Computed values

PET-OMat-S+D3(BJ) (machine-learned potential) predicts that Sr3SbCl3 [No. 221] has a formation enthalpy of -2.11 eV/atom.
SevenNet-0 (machine-learned potential) predicts that PbTi2HfS6 [P4/mmm] (remark: doubtful: it relaxed to a cell whose proportions differ from the given one's by over 8%) has an incompressibility of 81 GPa.